Calculations on a self-trapped hole (STH) in tetragonal SrGe2P2 (space group P42mc) with DFT-r2SCAN (remark: no self-trapped carrier was found) yield an energy gain of the trapped state over the delocalized state of 0.00 eV.

With DFT-r2SCAN, we obtain for a small electron polaron in rhombohedral Ga4CdAs4Se (space group R3m) (remark: no self-trapped carrier was found) an energy gain of the trapped state over the delocalized state of 0.00 eV.

With DFT-r2SCAN, we obtain for a self-trapped hole (STH) in monoclinic MgCa2Li4Si2N6 (space group C2/m) an energy gain of the trapped state over the delocalized state of 0.39 eV, a level position above the VBM of 1.23 eV and a lattice deformation energy of 0.84 eV.

With DFT-r2SCAN, we obtain for a self-trapped electron in CsPbAsO4 (space group P21/m) an energy gain of the trapped state over the delocalized state of 0.65 eV, a depth of the level below the bottom of the conduction band of 3.33 eV, a lattice deformation energy of 2.68 eV and a barrier height for site-to-site hopping of 0.65 eV.

Calculations on a small electron polaron in monoclinic CuAsO4 (space group C2/m) with r2SCAN+rVV10 yield an energy gain of the trapped state over the delocalized state of 0.22 eV, a depth of the level below the bottom of the conduction band of 0.49 eV and a lattice deformation energy of 0.27 eV.

Calculations on a self-trapped hole in SrTe3O8 (space group P42/m) with DFT-r2SCAN yield an energy gain of the trapped state over the delocalized state of 0.48 eV, a level position above the VBM of 1.34 eV and a lattice deformation energy of 0.86 eV.

Calculations on a small electron polaron in orthorhombic UPbO4 (space group Pbcm) with DFT-r2SCAN yield an energy gain of the trapped state over the delocalized state of 0.63 eV, a depth of the level below the bottom of the conduction band of 1.31 eV, a lattice deformation energy of 0.68 eV and a barrier height for site-to-site hopping of 0.20 eV.

With r2SCAN+rVV10, we obtain for a small electron polaron in orthorhombic Hg2MgS3 (space group Cmc21) (remark: no self-trapped carrier was found) an energy gain of the trapped state over the delocalized state of 0.00 eV.

Calculations on a self-trapped hole (STH) in monoclinic ordered CuGaTe0.5S1.5 (space group C2) with DFT-r2SCAN (remark: no self-trapped carrier was found) yield an energy gain of the trapped state over the delocalized state of 0.00 eV.

Calculations on a self-trapped hole (STH) in trigonal InScCu2O4 (space group P-3m1) with DFT-r2SCAN (remark: no self-trapped carrier was found) yield an energy gain of the trapped state over the delocalized state of 0.00 eV.

Calculations on a self-trapped hole (STH) in xenotime TbPO4 with DFT-r2SCAN yield an energy gain of the trapped state over the delocalized state of 0.53 eV, a level position above the VBM of 1.67 eV, a lattice deformation energy of 1.14 eV and a barrier height for site-to-site hopping of 0.20 eV.

With r2SCAN+rVV10, we obtain for a self-trapped electron in HgCd2S3 (space group Cc) (remark: no self-trapped carrier was found) an energy gain of the trapped state over the delocalized state of 0.00 eV.

With r2SCAN+rVV10, we obtain for a self-trapped electron in Cu2CdGeTe4 (space group I-42m) (remark: no self-trapped carrier was found) an energy gain of the trapped state over the delocalized state of 0.00 eV.

Calculations on a self-trapped hole (STH) in rhombohedral AlBiO3 (space group R3c) with DFT-r2SCAN yield an energy gain of the trapped state over the delocalized state of 0.39 eV, a level position above the VBM of 1.13 eV and a lattice deformation energy of 0.74 eV.

With r2SCAN+rVV10, we obtain for a small electron polaron in B1 SrSe (remark: no self-trapped carrier was found) an energy gain of the trapped state over the delocalized state of 0.00 eV.

With DFT-r2SCAN, we obtain for a small electron polaron in quartz-type GeO2 (remark: no self-trapped carrier was found) an energy gain of the trapped state over the delocalized state of 0.00 eV.

Calculations on a self-trapped hole in Cs4Mg3H10 (space group Cmce) with DFT-r2SCAN yield an energy gain of the trapped state over the delocalized state of 0.39 eV, a level position above the VBM of 2.25 eV and a lattice deformation energy of 1.86 eV.

Calculations on a self-trapped hole (STH) in dzharkenite (FeSe2) with DFT-r2SCAN (remark: no self-trapped carrier was found) yield an energy gain of the trapped state over the delocalized state of 0.00 eV.

Calculations on a self-trapped hole in Cu2CdGeSeS3 (space group Cm) with DFT-r2SCAN (remark: no self-trapped carrier was found) yield an energy gain of the trapped state over the delocalized state of 0.00 eV.

Calculations on a small electron polaron in rhombohedral InS (space group R3m) with r2SCAN+rVV10 (remark: no self-trapped carrier was found) yield an energy gain of the trapped state over the delocalized state of 0.00 eV.

With r2SCAN+rVV10, we obtain for a self-trapped electron in Ca2AuSb (space group Fm-3m) (remark: no self-trapped carrier was found) an energy gain of the trapped state over the delocalized state of 0.00 eV.

With DFT-r2SCAN, we obtain for a self-trapped hole (STH) in monoclinic Ga4SiO8 (space group C2/m) an energy gain of the trapped state over the delocalized state of 0.70 eV, a level position above the VBM of 2.00 eV, a lattice deformation energy of 1.30 eV and a barrier height for site-to-site hopping of 0.12 eV.

Calculations on a self-trapped hole in BaSi4O9 (space group P321) with DFT-r2SCAN yield an energy gain of the trapped state over the delocalized state of 0.83 eV, a level position above the VBM of 2.32 eV and a lattice deformation energy of 1.49 eV.

With DFT-r2SCAN, we obtain for a self-trapped hole in BaAgP3O9 (space group P212121) an energy gain of the trapped state over the delocalized state of 1.27 eV, a level position above the VBM of 2.58 eV, a lattice deformation energy of 1.31 eV and a barrier height for site-to-site hopping of 0.50 eV.

With r2SCAN+rVV10, we obtain for a self-trapped hole (STH) in rhombohedral PtS2 (space group R-3m) (remark: no self-trapped carrier was found) an energy gain of the trapped state over the delocalized state of 0.00 eV.

With r2SCAN+rVV10, we obtain for a small electron polaron in β-SnSe (remark: By its imaginary polar vibration the perfect crystal would distort at 0 K, and these numbers are for the undistorted form; no self-trapped carrier was found) an energy gain of the trapped state over the delocalized state of 0.00 eV.

Calculations on a self-trapped hole (STH) in orthorhombic Ba2Ge2Te5 (space group Pna21) with r2SCAN+rVV10 (remark: no self-trapped carrier was found) yield an energy gain of the trapped state over the delocalized state of 0.00 eV.

Calculations on a self-trapped hole (STH) in monoclinic InCdAgS3 (space group Cm) with r2SCAN+rVV10 (remark: no self-trapped carrier was found) yield an energy gain of the trapped state over the delocalized state of 0.00 eV.

With DFT-r2SCAN, we obtain for a small electron polaron in monoclinic Zr2BaF10 (space group C2/c) an energy gain of the trapped state over the delocalized state of 1.10 eV, a depth of the level below the bottom of the conduction band of 2.54 eV, a lattice deformation energy of 1.44 eV and a barrier height for site-to-site hopping of 0.30 eV.

Calculations on a self-trapped hole (STH) in orthorhombic Ga2CaSe4 (space group Fddd) with DFT-r2SCAN (remark: no self-trapped carrier was found) yield an energy gain of the trapped state over the delocalized state of 0.00 eV.

Calculations on a self-trapped hole (STH) in monoclinic ordered CuInSe1.5S0.5 (space group C2) with DFT-r2SCAN (remark: no self-trapped carrier was found) yield an energy gain of the trapped state over the delocalized state of 0.00 eV.

With DFT-r2SCAN, we obtain for a small electron polaron in CdSiP2 chalcopyrite (remark: no self-trapped carrier was found) an energy gain of the trapped state over the delocalized state of 0.00 eV.